We ran r2SCAN+rVV10 on C16H48Si8 (P-1) and found that its energy separation ΔE to the next valence band is 0.44 eV. We ran HSE on Li6CaAmO6 (P-31c) and found that its computed min. direct gap is 2.59 eV. When Rb3CaSn2Cl9 (P-3m1) is calculated with r2SCAN+rVV10, the energy separation ΔE to the next valence band is 2.30 eV. When Pd8In2Ge (Immm) is calculated with r²SCAN, the ε′(633 nm) is -9.3 and the imaginary part of the dielectric constant at a wavelength of 633 nm is 17. We ran r2SCAN+rVV10 on CdUO2(TeO3)2 (C2/m) and found that its electric field gradient Vzz at Cd is 12.9 ×10²¹ V/m², its EFG asymmetry (Cd) is 0.96, its electric field gradient Vzz at U is 93.2 ×10²¹ V/m², its EFG asymmetry (U) is 0.41, its electric field gradient Vzz at Te is -48.9 ×10²¹ V/m² and its EFG asymmetry (Te) is 0.17. When Pu(PO4)F (Pnma) is calculated with r²SCAN, the magnitude of the Pu spin magnetic moment with spin-orbit coupling is 3.38 Bohr magnetons and the total spin magnetic moment with spin-orbit coupling is 3.85 μB per formula unit. When KSr2F6 (Immm) is calculated with HSE, the computed min. direct gap is 3.04 eV. We ran r²SCAN on La2CuZnO6 (R-3) and found that its mean La Bader volume is 17.3 Å3, its mean Cu Bader volume is 6.9 Å3, its mean Zn Bader volume is 7.5 Å3 and its mean O Bader volume is 11.4 Å3.